Compound  Space group  Functional  Atomic volume [Å^3/atom]
SnS$_2$  Fd$\bar{3}$m, cubic  DFT-PBEsol  23.2